DFT results

Within r2SCAN, the Mn-O pair (Mn on Co's site and interstitial O) in Co [Fm-3m] (supercell size: 108 sites) (remark: not checked against measurements; r2SCAN overstates cobalt's moment; the functionals find different magnetic states) is found to have a binding energy Eb in the most energetically favorable arrangement identified (positive values indicate attraction) of 0.287 eV.
The Al-C pair (Al on Si's site and C off-centre on a vacant Ni site) in NiSi [Pnma] (MnP type structure, 96-site supercell, 2.17 Å apart, on lattice sites 2.36 Å apart, sharing 2 host neighbours, C beside 3 Si and 1 Ni) was studied in RPBE on rescaled r²SCAN geometries (remark: not checked against measurements; may include binding to the vacancy beside C; the interaction reaches far, so further shells and periodic images may matter), where its pair binding energy (positive when binding is favorable) equals 0.257 eV.